At the PET-MAD-S 1.6 (machine-learned potential) level, tetragonal Sr2MgPd4Sb3 (P-4m2) (biaxially strained by +3.6% in the (100) plane) shows an energy relative to the unstrained cell of 22.75 meV/atom and a mean in-plane stress, positive in tension of 4.163 GPa.
According to PBEsol, monoclinic Bi2WO6 (C2/m) (ε_biax = -3% in the (100) plane, all other strains zero) has an energy relative to the unstrained cell of 30.20 meV/atom and a mean in-plane stress, positive in tension of -12.00 GPa.
According to r²SCAN+D3(BJ), trigonal ordered In0.125Ga0.875Te0.25Se0.75 (P3m1) (biaxially strained by +2.4% in the (0001) plane) has an energy relative to the unstrained cell of 9.458 meV/atom and a mean in-plane stress, positive in tension of 2.389 GPa.
According to PET-OMAD-S+D3(BJ) (machine-learned potential), 8H-SiC (strained +1.8% in shear between [11-20] and [1-100]) has an energy relative to the unstrained cell of 1.812 meV/atom and a shear stress of 3.185 GPa.
At the r2SCAN level, tetragonal WNi5Al4 (P4/mmm) (biaxially strained by -3% in the (001) plane) (remark: doubtful) shows an energy relative to the unstrained cell of 13.55 meV/atom.
At the EAM (force field) level, NiAgCu5 (R3m) (+2% biaxial strain in the (0001) plane) shows an energy relative to the unstrained cell of 5.242 meV/atom and a mean in-plane stress, positive in tension of 3.097 GPa.
At the PBEsol level, spinel ZnGa2O4 (Fd-3m) (-0.8% uniaxial deformation along [001]) shows an energy relative to the unstrained cell of 0.344 meV/atom and a uniaxial stress, positive in tension of -1.127 GPa.
According to r²SCAN-L, spinel TiS2 (biaxially strained by +1% in the (110) plane) has an energy relative to the unstrained cell of 1.014 meV/atom and a mean in-plane stress, positive in tension of 1.123 GPa.
At the PET-MAD-S 1.6 (machine-learned potential) level, tetragonal Y2Hg2In (P4/mbm) (ε_biax = -4.5% in the (100) plane, all other strains zero) shows an energy relative to the unstrained cell of 50.07 meV/atom and a mean in-plane stress, positive in tension of -7.616 GPa.
At the MACE-MPA-0 (machine-learned potential) level, tetragonal FePt2Ni (P4/mmm) (-1% uniaxial deformation along [100]) shows an energy relative to the unstrained cell of 0.778 meV/atom and a uniaxial stress, positive in tension of -1.806 GPa.
At the PBEsol level, rhombohedral NaIn4I5 (R-3m) (ε_biax = +3.6% in the (0001) plane, all other strains zero) shows an energy relative to the unstrained cell of 10.40 meV/atom and a mean in-plane stress, positive in tension of 1.119 GPa.
At the PET-OMat-S (machine-learned potential) level, an atomically thin sheet of ordered W0.5Mo0.5O3 (in-plane εxx = εyy = +0.8%) shows an energy relative to the unstrained cell of 1.674 meV/atom and a mean in-plane stress, positive in tension of 1.822 N/m.
At the r²SCAN+D3(BJ) level, trigonal TeAs2 (P-3m1) (-0.75% uniaxial deformation along [1-100]) shows an energy relative to the unstrained cell of 0.347 meV/atom and a uniaxial stress, positive in tension of -0.619 GPa.
According to PBEsol, N-Nb2O5 (biaxially strained by -3.6% in the (001) plane) (remark: doubtful: the cell isn't fully relaxed) has an energy relative to the unstrained cell of 43.30 meV/atom and a mean in-plane stress, positive in tension of -13.37 GPa.
At the MACE-MPA-0+D3(BJ) (machine-learned potential) level, orthorhombic In5AlAs4Sb2 (Pmm2) (strained +5.4% in shear between [010] and [100]) shows an energy relative to the unstrained cell of 2.944 meV/atom and a shear stress of 0.593 GPa.
At the PET-MAD-S 1.6 (machine-learned potential) level, Hf2Zr2N3 (R3m) (+0.8% uniaxial strain along [0001]) shows an energy relative to the unstrained cell of 0.774 meV/atom and a uniaxial stress, positive in tension of 2.340 GPa.